DFT results

Formula	Case	Theory	Shortest Ru-Al distance from the solute [Å]	Shortest Ru-Ni distance from the solute [Å]	Bader charge of the Ru solute [e]	Hirshfeld magnetic moment of the Ru solute [μB]	Voronoi volume of the Ru solute [Å³]
NiAl (CsCl prototype), Σ5 (210)[001] symmetric tilt GB, Ru on Al site	most stable site, one solute atom per 0.73 nm²	r²SCAN	2.60	2.61	-1.67	0.00	13.7